First-principles data

| compound | space group | case | method | remark | result |
|---|---|---|---|---|---|
| Rh₆₅N₃₅ with an amorphous structure | - | structure obtained by quenching the liquid | DFT-PBEsol | some light atoms bonded to each other; partly a metal with trapped N2 molecules; not fully relaxed; a learned potential made the glass | typical N–N nearest-neighbor distance 2.78 Å; typical distance from N to its nearest Rh neighbor 1.92 Å; typical Rh–Rh nearest-neighbor distance 2.63 Å |
| amorphous InGaZnO_x (In/Ga/Zn molar ratio 1/4/1) | - | Ga atom (bonded to 4 O; 2.54 Å from the defect) at an O vacancy (charge +2; the missing O was bonded to 1 In and 2 Ga; nearest metals Ga at 2.1 Å, Ga at 2.3 Å, Ga at 2.5 Å, In at 2.9 Å and Ga at 2.9 Å) | HSE06 on r²SCAN geometries | such values missed their lab check; a learned potential made the glass; the sign means little, as η is near 1 | nuclear quadrupole coupling constant C_Q of ⁷¹Ga -7.2 MHz |
| the Σ3 (55-1)/(117)[1-10] asymmetric tilt grain boundary in fcc Cu | - | - | RPBE | the same calculation in r2SCAN missed its lab check | grain boundary energy per unit area 0.450 J/m² |
| substitutional Al on the Ni site in amorphous Ni₅₀Ta₅₀ | - | averaged over sites | PBEsol on r²SCAN geometries | not checked against measurements; a learned potential made the glass; only 2 sites gave a value; sites were chosen for an easy hop of the host's atom | solute–vacancy binding energy for an adjacent Ni vacancy (positive = attraction) -0.11 eV; migration barrier into a neighboring Ni vacancy 1.62 eV |
| gas-phase reaction Cu(hfac)(NCMe) → Cu(hfac) + MeCN | - | NCMe: acetonitrile, hfac: hexafluoroacetylacetonato | r²SCAN-D4//PBE0-D3(BJ) | this method missed its lab check | DH_298 (bond dissociation enthalpy) 163.7 kJ mol⁻¹ |
| Ir₃HfB₄ | P6₃/m | structure optimized with r2SCAN | r²SCAN + spin-orbit coupling + Boltzmann transport with a constant mean free path | the same calculation in r2SCAN missed its lab check; so anisotropic that a polycrystal's value can lie far from the mean | weak-field ordinary Hall coefficient at 295 K with the magnetic field along the a axis -8.03 ×10⁻¹⁰ m³/C; ordinary Hall coefficient R0 in the low-field limit (T = 295 K, H ∥ c, negative for electrons) -0.544 ×10⁻¹⁰ m³/C; directional mean of the ordinary Hall coefficient for ωcτ ≪ 1 at 295 K (RH < 0 for electrons) -5.54 ×10⁻¹⁰ m³/C |
| amorphous form of InGaZnO₄ | - | Zn atom (bonded to 5 O; 3.22 Å from the defect) at an O vacancy holding one H (charge +1; as H on metal; the missing O was bonded to 2 Ga and 1 Zn; nearest metals Ga at 1.8 Å, Zn at 2.0 Å, Ga at 2.8 Å, Zn at 3.2 Å and In at 3.3 Å) | HSE06 on r²SCAN geometries | such values missed their lab check; a learned potential made the glass | zinc-67 quadrupolar coupling C_Q -22.9 MHz |
| amorphous Ga-Zn oxide (Ga:Zn = 1:5) | - | random atom, defect-free | HSE06 ΔSCF on r²SCAN geometries | not checked against measurements; a learned potential made the glass | maximum ΔEB(Zn 2p) over 4 sites, referenced to the mean for Zn in the defect-free film 0.89 eV; dispersion (1 s.d.) of zinc 2p core-level shifts among 4 sites 0.49 eV |
| unsupported 5-cation-layer Hf₀.₅Zr₀.₅O₂ (201) slab cleaved from the antipolar Pbca phase | - | indices based on a 10.0 × 5.2 × 5.1 Å unit cell, layered Hf/Zr ordering, bare surfaces | r²SCAN+rVV10 | not checked against measurements; it may have no barrier to the lower form; only metastable; the k-mesh can miss a band edge | bulk-based electron affinity of the surface with the higher vacuum level 2.59 eV; Eea relative to the bulk conduction-band edge (face with the lower vacuum energy) 2.26 eV |
| Ni(CH₂CHCH₂)(CH₂CCH₂) adsorbed on Ni-terminated δ-Ni₂Si(100) (axes b < a < c) | - | - | optB88-vdW//rev-vdW-DF2 | the same calculation in rev-vdW-DF2 missed its lab check | reaction energy of formation from solid nickel, gaseous CH₄ and gaseous H₂ 4.96 eV |
| amorphous RuO₂ film on Ru(0001) bearing 3.8 OH/nm² (model of the native oxide on Ru) | - | reaction OH* + H2 → H* + H2O, lateral cell area 1.57 nm², under 10 Pa of gas | transition-state theory on rev-vdW-DF2//r²SCAN+rVV10 | r2SCAN+rVV10 missed its lab check on barriers; its electronic state is in doubt; one patch of a glass that a learned potential made | Arrhenius activation energy Ea with the adsorbed state as initial state, T = 250 °C 0.54 eV; log10 of the first-order rate constant for reaction of the adsorbed species, in s⁻¹, at 250 °C 7.0; log kb (base 10, backward reaction, s⁻¹) at 250 °C 3.2; log10 of the reactive sticking probability at 250 °C -7.5 |
| Ti atom adsorbed on the Si/Ti-terminated (130) surface of C49 TiSi₂ | - | unreconstructed surface, lowest-energy termination | RPBE | the same calculation in r2SCAN missed its lab check on pure metals' adatoms; its lowest form is Ti on Si's site plus Si adatom; a lower path may exist; uses lower magnetic states in which it wasn't relaxed; this ideal face wouldn't be stable in equilibrium | energy barrier to migration parallel to [001] 1.18 eV; Ea of diffusion ∥ [001], formation energy included, stoichiometric crystal at 300 °C 2.66 eV; transition-state energy relative to the unreconstructed defect for migration along [001] 0.67 eV; Em (⊥ [001]) 1.96 eV; sum of formation and migration energies for diffusion across [001], stoichiometric composition at 300 °C 3.44 eV; diffusion barrier across [001] measured from the lowest-energy metastable state on the pathway 1.46 eV |
| TaC | Fm3̄m | fluorine atoms randomly occupying carbon lattice sites, C-site fraction 6%, overall site fraction 2.9/100 | DFT-PBEsol | - | atomic RMSD from ideal lattice sites 0.10 Å; largest principal strain against the perfect crystal at equal volume (in any cell, uncertain by up to 2 points) 0.2 % |
| reaction 2 Zn(C2H5)2(g) + MoO2I2(g) → Mo(s) + 2 Zn(C2H5)I(g) + C2H4(g) + 2 CO(g) + 3 H2(g) | - | - | CCSD(T) with measured sublimation enthalpies | - | ΔH_298K for the reaction 0.82 eV |
| splitting of the silicon–oxygen bond in Si(OH)₃-OH by an F⁻ ion in water | - | with 3 extra explicit water molecules and 1 M etchant, via an associative route | LC-ωPBE-D3(BJ)/SMD//B3LYP-D4 | this method missed its lab check; the change with temperature is unreliable | log10(k_Eyring/s⁻¹) per bond at 80 °C with 1 mol/L etchant -1.2 |
| AlCo | Pm3̄m | O atoms dispersed at random in the lattice interstices, N_defects/N_sites = 2.8/100 | DFT-PBEsol | the interstitials may not be on their most stable site | electronic density of states at the Fermi energy, N(EF) 0.39 states/(eV atom) |
| Pd_2 on tetragonal W₂N (β-Mo₂N type), clean (001) surface | - | most stable horizontal arrangement | DFT-PBEsol | the flat form may be barely stable, or a saddle; the surface is metastable, as it has a lower form | shortest Pd-Pd distance in the cluster 2.51 Å; closest contact with a surface W atom 2.57 Å; net Bader charge of the cluster -0.61 e; Σm_Hirshfeld over the cluster atoms (spin only) 0.0 μ_B; E_adh (vs. isolated cluster at its as-adsorbed geometry, positive if bound) 6.83 eV |
| first transition state in the aqueous cleavage of the Si-O bond of Si(OH)F2-OSiH3 (a cluster model of SiO2) by H2O2 (keeping its O-O bond) | - | 3 further explicit waters, etchant at 1 mol/L, associative path; at this point: Si-O forms and H transfer | B3LYP-D4/C-PCM | - | interatomic distance r(Si-O) for the bond to the departing group 1.662 Å; magnitude of the imaginary vibrational frequency 419 cm-1; bond-forming Si–O distance 1.899 Å; angle between the forming bond and the leaving-group bond 91 ° |
| Si-terminated Mo₃Si(110) with an adlayer of I atoms | - | cell cross-section 1.35 nm^2 | rev-vdW-DF2 | not checked against measurements; lies above a mixture of thinner and denser layers in rev-vdW-DF2 | average formation energy per adsorbate with respect to I2 gas, 2.2 adsorbates/nm² -1.46 eV; average formation energy per adsorbate with respect to I2 gas, 3.0 adsorbates/nm² -1.47 eV; average formation energy per adsorbate with respect to I2 gas, 3.7 adsorbates/nm² -1.48 eV |
| gas-phase reaction ReO3Me + HF → ReO3F + CH4 | - | - | ωB97M-V//PBE0-D3(BJ) | not checked against measurements; the barrier from the reactants' complex may be much higher | enthalpy of activation at 298 K (one step, relative to separated reactants) 139.7 kJ mol⁻¹; one-step Gibbs activation energy at 298 K and 1 bar with respect to the free reactants 182 kJ mol⁻¹; one-step Gibbs activation energy at 500 K and 1 bar with respect to the free reactants 212 kJ mol⁻¹; one-step Gibbs activation energy at 700 K and 1 bar with respect to the free reactants 242 kJ mol⁻¹ |
| HfSiO₄ | I4₁/amd | Al incorporated on the Si sublattice | DFT-r2SCAN | - | minimum Al–O interatomic distance in charge state 0 1.70 Å; Al dopant offset from the lattice site at q = 0 0.14 Å; minimum Al–O interatomic distance in charge state -1 1.73 Å; Al dopant offset from the lattice site at q = -1 0.00 Å |
| O-transfer step from adsorbed CHCHO to the Ir(211) surface, CHCHO* → C₂H₂* + O* | - | - | r²SCAN+rVV10//rev-vdW-DF2 | not checked against measurements | energy of reaction with all species adsorbed separately -0.82 eV |
| isolated Kr⁰–Pt⁰ atom pair | - | for the lowest-energy unrestricted determinant found | scalar-relativistic r²SCAN | - | spin-squared expectation value ⟨S²⟩ at 1.4 Å 0.00; spin-squared expectation value ⟨S²⟩ at 1.5 Å 0.00; spin-squared expectation value ⟨S²⟩ at 1.6 Å 0.00; spin-squared expectation value ⟨S²⟩ at 1.8 Å 0.00; spin-squared expectation value ⟨S²⟩ at 2 Å 0.00; spin-squared expectation value ⟨S²⟩ at 2.2 Å 0.00 |
| tetragonal (P42/nmc) HfO₂ with uncompensated O vacancies on 4.69% of the O sites | - | no external stress, supercell composition Hf₃₂O₆₁ | DFT (LDA) | not checked against measurements | calculated bandgap (counting any defect levels) 1.02 eV |